DFT results

| compound | symmetry | functional | effective density of states at the valence band edge at room temperature [cm⁻³] | spacing between the uppermost valence band and the next one of like spin [eV] | splitting between the highest spin-up and highest spin-down valence states [eV] |
|---|---|---|---|---|---|
| CuF11NaZr2 | P-1 | DFT-r2SCAN | 1.7e+21 | 0.78 | 0.82 |